Calculated properties

PBE+D3(BJ) gives trigonal Ga4Al4P7As [P3m1, No. 156] (+1% uniaxial strain along [0001]) a mh* (harmonic average over directions) of 0.286 m_e.

optB88-vdW gives cubic CsKAgScCl6 [F-43m, No. 216] a mh* (harmonic average over directions) of 0.866 m_e.

r2SCAN+D3(BJ)-ATM+SOC predicts that Hf3S5Se [P3m1] has a mh* (harmonic average over directions) of 0.311 m_e.

PBE gives TiSiO4 [I-4] (remark: doubtful) a mh* (harmonic average over directions) of 1.624 m_e.

PW91+U gives an isolated sheet of copper tungsten sulfide Cu2WS4 a mh* (harmonic average over directions) of 0.583 m_e.

r2SCAN+rVV10 gives orthorhombic lead tin titanium oxide Pb2SnTiO6 [Pmm2, No. 25] (remark: doubtful) a mh* (harmonic average over directions) of 0.691 m_e.

PBE predicts that rhombohedral yttrium scandium indium nitride YSc5In2N8 [R3m, No. 160] has a mh* (harmonic average over directions) of 0.442 m_e.

revPBE gives monoclinic ordered Sc0.75In0.25N [C2/m, No. 12] a mh* (harmonic average over directions) of 0.584 m_e.

PBE gives orthorhombic ZnGeO2 [Cmc21, No. 36] a mh* (harmonic average over directions) of 0.700 m_e.

revPBE+D3(BJ) gives rhombohedral AgBiSeTe [R3m, No. 160] (+2.4% biaxial strain in the (11-20) plane) a mh* (harmonic average over directions) of 0.278 m_e, an E(ε) − E(0) of 1.816 meV per atom and a mean in-plane stress σ∥ (positive = tensile) of 0.405 GPa.

PBE predicts that rhombohedral Ga2Al3P3As2 [R3m, No. 160] (+1.5% biaxial strain in the (0001) plane, other dimensions held) has a mh* (harmonic average over directions) of 0.215 m_e, an E(ε) − E(0) of 5.326 meV per atom and a mean in-plane stress σ∥ (positive = tensile) of 2.599 GPa.

PBEsol predicts that CsZnF3 [Pm-3m] (remark: doubtful) has a mh* (harmonic average over directions) of 1.188 m_e.

PBE gives tetragonal ordered Hf0.25Zr0.75O2 [P-4m2, No. 115] (+3% biaxial strain in the (001) plane) (remark: doubtful) a mh* (harmonic average over directions) of 1.367 m_e.

PBE+D3(BJ) gives hexagonal ordered W0.75Mo0.25Se2 [P-6m2, No. 187] (-1% biaxial strain in the (0001) plane) a mh* (harmonic average over directions) of 0.951 m_e, an E(ε) − E(0) of 3.015 meV per atom and a mean in-plane stress σ∥ (positive = tensile) of -2.393 GPa.

r2SCAN predicts that hexagonal ordered Na0.5Li0.5S [P63/mmc, No. 194] (remark: doubtful) has a mh* (harmonic average over directions) of 0.965 m_e.

PBEsol predicts that YSc3O6 [R3] (+1.6% uniaxial strain along [0001]) (remark: doubtful) has a mh* (harmonic average over directions) of 1.152 m_e.

vdW-DF-C09 predicts that NiCl2 [R-3m] (on the lattice of NiBr2) (remark: doubtful) has a mh* (harmonic average over directions) of 1.424 m_e.

PBE+D3(BJ) gives rhombohedral cadmium tin sulfide CdSnS2 [R3m, No. 160] a mh* (harmonic average over directions) of 0.427 m_e, an isotropic shear modulus μ (Hill approximation) of 9.79 GPa, a Young's modulus (Voigt–Reuss–Hill average) of 26.06 GPa, a C11 of 48.76 GPa and a C12 of 24.81 GPa.

PBE predicts that trigonal GeBi3SbTe7 [P3m1, No. 156] (at 2 GPa) (remark: doubtful: the gap is so narrow that the bands may be inverted) has a mh* (harmonic average over directions) of 0.038 m_e.

PBEsol gives trigonal HfSiC2 [P3m1, No. 156] a mh* (harmonic average over directions) of 1.333 m_e.

LDA gives monoclinic ordered Cd0.5Mg0.5Se [Cm, No. 8] a mh* (harmonic average over directions) of 0.309 m_e.

LDA predicts that cubic silver niobium sulfide Ag3NbS4 [P-43m, No. 215] has a mh* (harmonic average over directions) of 0.654 m_e, an isotropic shear modulus μ (Hill approximation) of 16.02 GPa, a Young's modulus (Voigt–Reuss–Hill average) of 41.69 GPa, a C11 of 76.58 GPa and a C12 of 14.09 GPa.

PBE+D3(BJ) gives monoclinic Al8Te2Se5S [Pm, No. 6] a mh* (harmonic average over directions) of 0.411 m_e.

PBEsol predicts that tetragonal ordered Cd0.5Zn0.5S [P-4m2, No. 115] (+2% uniaxial strain along [110], other dimensions held) has a mh* (harmonic average over directions) of 0.325 m_e, an E(ε) − E(0) of 2.537 meV per atom and a tension-positive uniaxial stress of 1.872 GPa.